First-principles data

According to rev-vdW-DF2, an antiparallel bilayer of boron phosphide on MoS2 sliding from AbA Ba to AbA Cb stacking (sites lettered from the bottom, anions in capitals, strained to a common lattice) (remark: not checked against measurements) has a peak interlayer shear stress (out of AbA Cb stacking) of 607 MPa. At the HSE06 hybrid DFT level, a Si atom occupying a La lattice site paired with an interstitial H atom in hexagonal La$_{2}$O$_{3}$ [P-3m1] (charge +1, spin 1/2, about C1 symmetry, nucleus: H with 1 O at 0.97 Å and 2 La at 2.79 to 2.82 Å, part of the defect, 2.79 Å from the atom with the most spin) (remark: this charge is never the stable one; probably depends on the cell's size) shows a smallest-magnitude principal value of the ¹H hyperfine tensor of -0.46 MHz, a ¹H A-tensor principal component of second-largest magnitude of -0.81 MHz and a largest-magnitude principal value of the ¹H hyperfine tensor of 1.87 MHz. At the HSE06 ΔSCF on r²SCAN+rVV10 geometries level, an O atom (bonded to H and C, and to Hf of the surface; donating an H bond to O) of intact adsorbed CF3COOH on clean m-HfO$_{2}$(-111) (areal coverage of 0.76 per square nanometer) (remark: not checked against measurements; at best metastable, as a reacted form is lower; a bond of the surface opens) shows an O 1s core-level shift (CLS) from the O with H and C as bonded neighbors in an isolated CF$_{3}$COOH molecule of -3.28 eV. According to r2SCAN meta-GGA, an O atom (bonded to 3 In; 2.64 Å from the defect) at interstitial H (charge -1; as H on metal; nearest metals Zn at 1.6 Å, In at 1.9 Å, In at 2.8 Å, Ga at 3.1 Å and In at 3.4 Å) in amorphous In-Ga-Zn-O (In:Ga:Zn = 3:2:1) (remark: not checked against measurements; a learned potential made the glass; usually not the lowest form at this charge; includes a lasting rearrangement of the glass; without the cell's charged background, about 0.2 eV higher per unit of positive charge; with the core hole its sign may differ) has an O 1s BE shift (initial state only) vs. mean O BE of the defect-free film of -0.46 eV and an initial-state O 1s core-level binding energy shift relative to the same atom in the defect-free structure of -0.09 eV. At the HISS level, an As vacancy paired with an interstitial H atom in zinc blende GaAs (N↑ − N↓ equivalent to 1 μB at q = +1 and 0 μB at q = 0) (remark: one charge is never the lowest (negative U)) shows an offset ΔQ of the potential energy curve minima for charge states +1 and 0 of 10.52 amu^½ Å and a largest atomic displacement between the +1 and 0 charge states of 0.92 Å. At the DD-r²SCAN level, a N atom occupying an O lattice site paired with a Sc atom occupying a Hf lattice site in hafnium zirconium oxide (HfZrO$_{4}$) [Pc] (ordered alloy, lowest-energy configuration for each charge state) (remark: its two charges lie on unlike sites or axes; not checked against measurements) shows a (+1/0) level relative to the valence band maximum of 2.50 eV, a pressure dependence of the (+1/0) level above E$_{V}$, d(E$_{T}$ − E$_{V}$)/dP of -2 meV/GPa and a linear pressure coefficient of E$_{CBM}$ − ε(+1/0) of 15 meV/GPa. According to r2SCAN meta-GGA, indium nitride (InN) [P6$_{3}$mc] (wurtzite-type, sheared along [1-100] on (0001) with the remaining stresses relaxed to zero) has a normal strain ε$_{n}$ across the shear plane at γ = 21% of 0.9 %, a normal strain ε$_{n}$ across the shear plane at γ = 24.5% of 1.0 %, a normal strain ε$_{n}$ across the shear plane at γ = 28% of 1.1 %, a normal strain ε$_{n}$ across the shear plane at γ = 31.5% of 1.1 %, a normal strain ε$_{n}$ across the shear plane at γ = 33.5% of 1.1 % and a normal strain ε$_{n}$ across the shear plane at γ = 35% of 1.1 %. According to HSE06 hybrid DFT, an In atom (bonded to 6 O at 2.03 to 2.27 Å; bonded to the added O; 4.6 Å into the amorphous InGaZnO4 from the interface) at interstitial O (charge -2; 3.6 Å into the amorphous InGaZnO4 from the interface) in a stack of a-SiO$_{2}$-coated a-InGaZnO$_{4}$ (remark: one small model of the interface; includes a wider rearrangement of the stack) has a q_In (IAO, ground state) of 1.15 e. At the HSE06 on r²SCAN geometries level, an O atom (bonded to 1 Ga and 2 Zn; to 1 Ga and 3 Zn without the defect; 2.82 Å from the defect) at an O vacancy holding two H (charge 0; as two H on metals; the missing O was bonded to 1 Ga and 3 Zn; nearest metals Ga at 1.8 Å, Zn at 2.0 Å, Zn at 2.7 Å, Zn at 2.8 Å and Zn at 3.1 Å) in amorphous Ga-Zn-O with Ga:Zn = 1:5 (remark: such values missed their lab check; a learned potential made the glass) shows a C_Q(¹⁷O) of 2.29 MHz. At the rev-vdW-DF2 level, the reaction RuCp2* → Ru(cyclo[CCHCHCHCH])(Cp)* + H* on Ru(10-15) precovered with 8.9 O per nm² (A = 1.69 nm²) (remark: this method missed its lab check on clean surfaces' barriers; the layer has a lower arrangement that the search missed; the layer rearranges into a higher form than its reference, and a lower one may exist; the search may have missed a lower arrangement of the layer; it binds differently on the clean surface) shows a transition-state energy relative to that on the clean surface, both referenced to the gas phase of 1.94 eV. According to DD-PBE0 + transition-state theory with r²SCAN prefactors, V_O in amorphous In-Sc-O (In:Sc = 5:1 at. ratio) (site-averaged) (remark: a learned potential made the glass; not checked against measurements; only 4 of 12 sites gave a value; in r2SCAN it would probably ionise first at most sites; a larger cell would probably lower r2SCAN's barrier at most sites) has a log10 of the vacancy jump rate in Hz at 100 °C, lowest-barrier jump, charge state 0 of -10.9, a log10 of the vacancy jump rate in Hz at 250 °C, lowest-barrier jump, charge state 0 of -3.9 and a log10 of the vacancy jump rate in Hz at 400 °C, lowest-barrier jump, charge state 0 of 0.0. According to PBEsol ΔSCF on r²SCAN+rVV10 geometries, an O atom (in CO; bonded to C) of the adsorbed product of the step CCTBA → CO* + C11H10Co2O5* (CCTBA dissociates at its Co-C bond) on pristine Pt(111) (areal coverage of 0.94 per square nanometer) (remark: not checked against measurements; the program warned about the relaxation's electronic state; the product may have lower forms) has a ΔE$_{B}$(O 1s) + Φ(adsorbate-free surface), relative to gaseous Co2(CO)6(HC≡CtBu), O bonded to C of -3.23 eV. At the binary-encounter-Bethe (BEB) theory on G0W0 levels//ωB97X-D3(BJ) level, gaseous MnCl(CO) (name: carbonylchloromanganese) (remark: not checked against measurements) shows an electron-impact TICS at 50 eV of 9.42 Å², an electron-impact TICS at 70 eV of 10.2 Å², an electron-impact TICS at 100 eV of 10.2 Å², an electron-impact TICS at 200 eV of 8.58 Å², an electron-impact TICS at 500 eV of 5.35 Å² and an electron-impact TICS at 1000 eV of 3.33 Å². According to RPBE//r²SCAN+rVV10, the etch step *Co + *F → CoF(g) (the Co is an adatom, and takes F from the terrace) on F-covered Co(0001) (1.2 F atoms per nm² on the terrace) (cell area 0.84 nm²) (remark: not checked against measurements; the open-shell product is less sure) has a ΔE$_{rxn}$ (to separated products) of 2.62 eV and a ΔE$_{des}$ of the gaseous product of 2.77 eV. At the HSE06 hybrid DFT level, an added F atom (bonded to 1 Si at 1.58 Å; 3.9 Å into the amorphous Si4O5N2 from the interface) at an O vacancy with added F (charge -1; 2.1 Å into the amorphous Si4O5N2 from the interface) in a stack of Si$_{4}$O$_{5}$N$_{2}$ on (001) silicon (remark: one small model of the interface) shows a q_F (IAO, ground state) of -0.55 e. At the HSE06 hybrid DFT level, C on Si's site next to Sn on Si's site in α-quartz SiO2 [P3221] (in its lowest form at each charge) (remark: not checked against measurements) shows a lowest eigenvalue of the elastic dipole tensor in charge state 0 (positive for lattice expansion) of -8.9 eV, an intermediate principal elastic dipole component, charge 0 (sign convention: positive = expansive) of -4.5 eV and a largest eigenvalue of the defect force-dipole tensor at charge 0 (positive when the defect expands the lattice) of 1.2 eV.